Simulation summary

1. MoB (space group Pnma): optB88-vdW (remark: doubtful: it includes the strain energy of another functional's geometry) energy of formation -0.4 eV per atom [measured: MoB (phase not stated): formation enthalpy -21 kcal/mol (298 K)]
2. SrMgAu2Ga2 (space group P-3m1): HSE06 (remark: doubtful: it includes the strain energy of another functional's geometry) energy of formation -0.6 eV per atom
3. PdLaSb2 (space group P4/nmm, #129): r2SCAN (remark: doubtful: it includes the strain energy of another functional's geometry) energy of formation -1.0 eV per atom
4. Pd7Cr3 (space group C2/m, #12): r2SCAN+rVV10 (remark: not the ground state; doubtful: it includes the strain energy of another functional's geometry) energy of formation -0.1 eV per atom
5. CuNiCo (space group P4/nmm, #129): PET-OMat-S (machine-learned potential) energy of formation 0.0 eV per atom
6. ordered Zr0.75Ti0.25Se3 (space group Cm, #8): rev-vdW-DF2 energy of formation -1.0 eV per atom
7. Sn6TeS8 (space group Cm, #8): PET-OMAD-S (machine-learned potential) (remark: doubtful: it includes the strain energy of another functional's geometry) energy of formation -0.4 eV per atom
8. Cs2AuBr7 (space group I4/mmm): HSE06 energy of formation -1.0 eV per atom
9. Ga3Zn6Au3SrBa2 (space group Fmm2, #42): HSE06 (remark: doubtful: it includes the strain energy of another functional's geometry) energy of formation -0.4 eV per atom
10. Mn2LaSiN (space group Cmcm, #63): N12 (remark: not the ground state; doubtful: it includes the strain energy of another functional's geometry) energy of formation -0.8 eV per atom
11. Pt2HfSe3Te3 (space group Cm, #8), two-dimensional crystal, 1-layer slab: optB88-vdW (remark: doubtful: it includes the strain energy of another functional's geometry) energy of formation -0.5 eV per atom
12. Rh2Mn3Se8 (space group C2/m, #12): PBEsol (remark: not the ground state) energy of formation -0.4 eV per atom
13. ordered Rh5Si0.5Ge2.5 (space group Pm, #6): HSE06 energy of formation -0.7 eV per atom
14. Al2NiCoIr2Hf2 (space group P-4m2, #115): HSE06 energy of formation -1.0 eV per atom
15. AlBa3N3 (space group P6_3/m, #176): PBEsol energy of formation -0.8 eV per atom
16. InY4Se2S (space group I4/mmm, #139): MS0 energy of formation -1.6 eV per atom
17. Cu2Ni2Zn4SiGe (space group P2/m): r2SCAN-L (remark: doubtful: it includes the strain energy of another functional's geometry) energy of formation -0.1 eV per atom
18. Fe3MnScLuC4 (space group C2, #5): PBEsol energy of formation -0.4 eV per atom
19. Pd6Ca2Sb (space group C2/m, #12): HSE06 (remark: doubtful: it includes the strain energy of another functional's geometry) energy of formation -0.8 eV per atom
20. Co2Fe7WVTi (space group Cm, #8): PBEsol energy of formation -0.1 eV per atom
21. Hg3AgNb6 (space group Amm2, #38): r2SCAN energy of formation 0.1 eV per atom
22. Pt5Mg2P2 (space group P4/mmm, #123): HSE06 (remark: doubtful: it includes the strain energy of another functional's geometry) energy of formation -0.8 eV per atom
23. ZrSe5 (space group Cmcm): optB88-vdW energy of formation -0.7 eV per atom
24. InHg2AgSe3S (space group Cm, #8): PET-MAD-S 1.6 (machine-learned potential) energy of formation -0.4 eV per atom